{"formula": "Al(CH3)2F(ads) → Al(CH3)2(ads) + F(ads) on Al-terminated NiAl(100)", "xc": "rev-vdW-DF2", "remark": "this method puts whole depositions too far uphill", "reaction energy (each species adsorbed separately) [eV]": -0.21}
{"formula": "GaF3(01-12) plus one GaF3 unit", "case": "ligand transfer F* + SiCl2(CH3)2 → Cl* + SiFCl(CH3)2, which hands Cl to the added Ga atom (originally bonded to 6 F), surface unit cell of 2.01 nm²", "xc": "r²SCAN+rVV10", "remark": "not checked against measurements; the product has a lower form", "reaction energy (from the most strongly bound state found to the separated products) [eV]": 1.36}
{"formula": "N(CH3)2 adsorbed on Al/Cu-terminated η2-CuAl(001) (axes b < c < a)", "xc": "rev-vdW-DF2", "shortest bond from adsorbate N to surface Al [Å]": 2.09, "C-H bond length within the adsorbate [Å]": 1.10, "C-N bond length within the adsorbate [Å]": 1.48}
{"formula": "pristine Pt(111)", "case": "band of the symmetric Pt-O stretch of O bonded to three Pt (one mode per cell) at the reacting site after the step MoO2Cl2 → MoOCl2* + O*, 1.1 nm² supercell", "xc": "rev-vdW-DF2", "remark": "the product may have lower forms", "mean length of the stretching bonds [Å]": 2.051}
{"formula": "product complex for the gas-phase ligand-exchange reaction PtCl2(CO)2 + In(CH3)3 → Pt(CH3)Cl(CO)2 + In(CH3)2Cl", "case": "multiplicity = 1", "xc": "ωB97X-D3(BJ)", "entropy at 298 K and 1 bar relative to the separated reactants [J/(mol K)]": -174.1, "Cl-In distance (additional bond between the two reactants) [Å]": 2.68, "Cl-In Mayer bond order (additional bond between the two reactants)": 0.32, "total Hirshfeld charge on the first reactant's atoms [e]": -0.02}
{"formula": "Ge (Fd-3m) with Zn on 3.12% of the Ge sites (1.4×10²¹ cm⁻³)", "case": "periodic array of neutral dopants, at the undoped r2SCAN lattice, no spin-orbit coupling, conduction band edge taken at L", "xc": "LAK on r²SCAN geometries", "remark": "not checked against measurements", "Fermi level below the valence band edge (undoped host with as many holes in jellium) [eV]": 0.712}
{"formula": "polar orthorhombic (Pca21) ZrO2 with Ho on 12.5% of the cation sites and compensating vacancies on 3.12% of the O sites", "case": "stress-free, one quasi-random Zr28Ho4O62 cell, single domain, axis 1 the long one and 3 along the polarization as counted from fluorite", "xc": "r²SCAN+rVV10", "remark": "not checked against measurements; a more distorted form of the stress-free polar phase is lower", "elastic constant C44 [GPa]": 71, "elastic constant C55 [GPa]": 68, "elastic constant C66 [GPa]": 100}
{"formula": "C on Si's site near the interface of nitrided SiO2 on 4H-SiC(11-20)", "case": "6.8 Å into the 4H-SiC from interface 1", "xc": "TASK", "remark": "one site in one model; shallow levels aren't counted", "stable charge across the gap of 4H-SiC [e]": 0.00}
{"formula": "(CH3)3CNH2(ads) → (CH3)3CNH(ads) + H(ads) on Mo(110) at a CH2CHCH2 precoverage of 2.7 nm⁻²", "case": "1.12 nm² surface supercell", "xc": "RPBE//rev-vdW-DF2", "remark": "the barrier may be too high, as the path starts above the reactants' lowest state; any barrier to entering the layer is left out", "energy of the transition state relative to the gas-phase reactant [eV]": 1.31}
{"formula": "amorphous multicomponent oxide with In, Ga and Zn cations in a mole ratio of 1:4:1", "case": "In atom (bonded to 6 O; 3.41 Å from the defect) at an O vacancy holding two H (charge +2; as one H on metal and a hydroxyl; the missing O was bonded to 2 Ga and 1 Zn; nearest metals Ga at 1.9 Å, Ga at 2.2 Å, Zn at 2.6 Å, Ga at 3.0 Å and Ga at 3.6 Å)", "xc": "LAK on r²SCAN geometries", "remark": "such values missed their lab check, which had only other elements; a learned potential made the glass", "quadrupole coupling C_Q of ¹¹⁵In [MHz]": 201}
{"formula": "gallium phosphide", "case": "Os at the Ga position, net spin moment: 2 μB for charge -1, 3 μB for charge -2", "xc": "HSE06", "remark": "the spin is unsure; such barriers missed their lab check, and real ones can be far lower", "classical capture barrier from the configuration-coordinate curves (electron capture at charge -1) [eV]": 0.04, "Marcus capture barrier (electron capture at charge -1) [eV]": 0.03}
{"formula": "OsAl", "sg": "Pm-3m, cubic", "case": "Mn diffusion by exchange with a vacancy, replacing aluminum, with an aluminum-site vacancy as its partner", "xc": "r²SCAN", "remark": "not checked against measurements; in the lowest pair an atom of Os has filled the Al vacancy and left its own site empty", "solute-vacancy binding energy (positive if they attract) [eV]": 0.00}